Calculated properties

formula, symmetry, system, functional, result
tetragonal MgLaZnIn₂, "I-4m2, #119", "Vac_Mg⁰, 25-atom host supercell, chemical potentials taken from the elemental phases", GGA-PBEsol, formation energy E_f 0.3 eV
monoclinic PtGeSb(001) slab, "P2₁/c, #14", 11.7 Å slab, HSEsol, workfunction 4.7 eV